mBEEF gives tetragonal Pd₂Au₂Al(110) (space group I4/mmm) (8.2 Å thin film) a computed band gap of 0.00 eV.
GW (G0W0 from r2SCAN) predicts that tetragonal Li₂Mg₂BiAs (space group P4̄m2) has a computed band gap of 1.36 eV.
DFT (r2SCAN) gives the (010) surface of Ba2Se3 (space group P-1) (9.8 Å film) a computed band gap of 2.06 eV.
hybrid DFT (HSE06) gives rhombohedral Mg₂Pb₃S₃Se₂(112̄0) (space group R3m) (8.1 Å thin film) (remark: doubtful: the cells may differ in a second way, such as a distortion that only some of them made, so their differences needn't come from the stated change) a computed band gap of 2.54 eV.
PBEsol+D3(BJ) predicts that monoclinic Sr₂ZnPAs (space group P2₁/m) has a computed band gap of 0.46 eV.
hybrid DFT (HSE06) predicts that orthorhombic ordered Ga₀.₅Al₀.₅As₀.₅Sb₀.₅ (space group Pmm2) has a computed band gap of 1.19 eV.
DFT (PBEsol) predicts that tetragonal AuCu(101) (space group I4₁/amd) (10.3 Å thin film) has a computed band gap of 0.00 eV.
HSEsol predicts that orthorhombic Mg₄La₂PtAg(110) (space group Amm2) (9.7 Å thin film) has a computed band gap of 0.00 eV.